## solid C14H29BN2 (SMILES C#CB(N(C(C)C)C(C)C)N(C(C)C)C(C)C), molecular crystal, space group Pbca, 8 formula units per primitive cell
rev-vdW-DF2 results
density: 1.030 g/cm³
shortest lattice constant: 7.718 Å
middle lattice constant: 17.650 Å
longest lattice constant: 22.372 Å

## solid Al3(C6H18PSi2)3H6 (C6H18PSi2 has SMILES C[Si](C)(C)[P-][Si](C)(C)C), molecular crystal, space group P63
rev-vdW-DF2 results
density: 1.053 g/cm³
lattice constant a: 11.736 Å
lattice constant c: 16.373 Å
lowest optical phonon wavenumber at Γ: 10 cm-1

## ruthenium aluminide (RuAl) (Pm-3m, #221), randomly placed Sb atoms on Al sites, 25.0 per 100 lattice sites, or 50% of the Al sites
GGA-PBEsol results
density: 9.79 g/cm³
volume change from the perfect crystal with as many sites (uncertain by 0.5 points or more): 12.8 %

## tetragonal (P42/nmc) HfO2 with Ca on 6.25% of the cation sites and Nb on 12.5% of the cation sites, stress-free, one quasi-random Hf26Nb4Ca2O64 cell
r²SCAN+rVV10 results
remark: the tetragonal cell is distorted, and is tetragonal only on average
density: 9.408 g/cm³

## tetragonal (P42/nmc) ZrO2 doped with 6.25 at.% Sn (cation basis), clamped to the polar phase's (111) plane at +2% biaxial strain, in its own lowest orientation, one quasi-random Zr30Sn2O64 cell
r²SCAN+rVV10 results
remark: the tetragonal cell is distorted, and is tetragonal only on average
density: 6.047 g/cm³
effective polar phonon frequency: 198 cm-1

## W (Im-3m), randomly placed Nb atoms on W sites, 12.0 per 100 lattice sites
GGA-PBEsol results
density: 18.2 g/cm³
volume change from the perfect crystal with as many sites (uncertain by 0.5 points or more): 1.4 %

## solid Hg(C9H18NS2)2 (C9H18NS2 has SMILES CC(C)CN(CC(C)C)C(=S)[S-]), molecular crystal, space group C2/c, 4 formula units per primitive cell
rev-vdW-DF2 results
density: 1.669 g/cm³
lattice constant along the unique axis: 13.489 Å

## iridium (Ir) (Fm-3m, #225), randomly placed Re atoms on Ir sites, 12.0 per 100 lattice sites
GGA-PBEsol results
density: 22.5 g/cm³
volume change from the perfect crystal with as many sites (uncertain by 0.5 points or more): 0.2 %

## wurtzite GaN with Be on 4.17% of the cation sites and Ge on 4.17% of the cation sites, stress-free, one quasi-random Ga44Be2Ge2N48 cell
r²SCAN+rVV10 results
density: 6.062 g/cm³
effective polar phonon frequency (perpendicular to c): 559 cm-1
effective polar phonon frequency (along c): 536 cm-1

## cobalt (Co) (P63/mmc, #194), randomly placed interstitial B atoms, 3.1 per 100 lattice sites, begun with parallel moments
GGA-PBEsol results
density: 9.31 g/cm³
volume change from the perfect crystal with as many sites (uncertain by 0.5 points or more): 2.3 %

## t-phase Hf0.5Zr0.5O2 (P42/nmc) doped with 6.25% Sc (cation-site basis) and 3.12% Cl (anion-site basis), stress-free, one quasi-random Hf15Zr15Sc2O62Cl2 cell
r²SCAN+rVV10 results
remark: the tetragonal cell is distorted, and is tetragonal only on average
density: 7.877 g/cm³
effective polar phonon frequency: 253 cm-1

## solid Mn(C17H23)2 (C17H23 has SMILES CC(C)(C)c1c[c-](C(C)(C)C)c2ccccc12), molecular crystal, space group P21/c, 4 formula units per primitive cell
rev-vdW-DF2 results
density: 1.213 g/cm³
lattice constant along the unique axis: 9.681 Å

## solid Ti2(C7H12N3)4(NtBu)2 (C7H12N3 has SMILES C1CN=C2[N-]CCCN2C1), molecular crystal, space group Pbca, 4 formula units per primitive cell
rev-vdW-DF2 results
density: 1.313 g/cm³
shortest lattice constant: 10.647 Å
middle lattice constant: 15.055 Å
longest lattice constant: 24.948 Å

## solid Cu(C14H20O2)2 (C14H20O2 has SMILES CC(C)(C)C1=CC=C(C(C)(C)C)C(=O)C1=O), molecular crystal, space group P21/c, 2 formula units per primitive cell
rev-vdW-DF2 results
density: 1.254 g/cm³
lattice constant along the unique axis: 11.503 Å

## solid Ni(C9H21Si2)2 (C9H21Si2 has SMILES C[Si](C)(C)C=C[CH-][Si](C)(C)C), molecular crystal, space group P21/c, 4 formula units per primitive cell, an ordered model of a disordered crystal
rev-vdW-DF2 results
density: 1.122 g/cm³
lattice constant along the unique axis: 10.137 Å

## solid Dy(C9H19O4Si2)3(py) (C9H19O4Si2 has SMILES C[Si](C)(C)OC(=O)C=C([O-])O[Si](C)(C)C), molecular crystal, space group C2/c, 4 formula units per primitive cell
rev-vdW-DF2 results
remark: the crystal wasn't fully relaxed
density: 1.355 g/cm³
lattice constant along the unique axis: 21.325 Å

## wurtzite-type ZnO with cadmium substituted on 8.33% of the cation sites, (0001) film at -2% biaxial strain, one quasi-random Zn44Cd4O48 cell
r²SCAN+rVV10 results
density: 6.007 g/cm³
effective polar phonon frequency (perpendicular to c): 406 cm-1
effective polar phonon frequency (along c): 405 cm-1